Simulation summary

Q: What does HSE06 give for the (001) surface of SrZnCl4 (I41/a) (10.7 Å film)?
A: The ionisation energy is 8.57 eV.

Task: estimate the PBEsol result for the GdCuS₂ (110) surface (P2₁/c) (t_film = 9.3 Å).
Answer: ⟨d_NN⟩ 2.374 Å, film thickness (nucleus to nucleus) 9.218 Å and smallest interatomic separation 2.201 Å

Q: What does PBEsol give for manganese replacing silver (Mn_Ag) (site 1 of 3) in Ag₂SnSe₃ (Fdd2) (sublattice concentration 1/8)?
A: The unit-cell edge length a is 8.471 Å, the unit-cell parameter b is 25.53 Å, the lattice constant c is 11.89 Å, the doped-site bond distance d_avg, averaged over the 4 nearest neighbours is 2.481 Å and the change in average atomic volume is -0.035 %.

Task: estimate the HSE06 result for AlGa₄NP₄ (P1).
Answer: average distance between each Ga atom and its closest neighbour 2.092 Å

Q: What does SevenNet-l3i5 (machine-learned potential) give for BaMnP (P4/nmm) (remark: doubtful: it relaxed to a cell whose proportions differ from the given one's by over 8%; without LO-TO splitting)?
A: The maximum zone-center phonon frequency (no LO-TO splitting) is 357 1/cm.

Task: estimate the HSE06 result for the TaMo (100) surface (C2/m) (t_film = 11.9 Å).
Answer: calculated E_g 0.00 eV

Q: What does r2SCAN give for Sc₄As₃Te (P6₃/mmc)?
A: The electronic density of states near the Fermi level (within about 0.4 eV) is 0.318 states/eV per atom.

Q: What does HSE06 give for the Nb₆Mo₅Ge (001) surface (Immm) (t_film = 13.5 Å)?
A: The calculated E_g is 0.00 eV.

Task: estimate the r2SCAN result for the Sc₃GeTe₂ (001) surface (Fddd) (t_film = 6.0 Å).
Answer: surface energy σ 1.42 J/m^2

Task: estimate the PBEsol result for a thin film exposing the (100) face of Rb₂NbO₃F (~10 Å thick, outermost Rb replaced by K).
Answer: ionisation energy 4.13 eV

Q: What does r2SCAN+D4+SOC give for the (100) face of BaCuSF (barium copper sulfide fluoride) (P4/nmm) (t_film = 8.1 Å) (remark: doubtful: it includes the strain energy of another functional's geometry)?
A: The surface energy σ is 0.58 J/m^2.

Q: What does evGW0@r2SCAN give for sulfur replacing oxygen (S_O) (site 8 of 8) in SiO₂ (silicon(IV) oxide) (P1) (sublattice concentration 1/40)?
A: The calculated largest E_g near the Fermi energy is 8.561 eV and the calculated energy gap between occupied and unoccupied states is 8.561 eV.
As measured, undoped SiO2 (phase not stated) has a band gap of 8.8 eV (approximate value).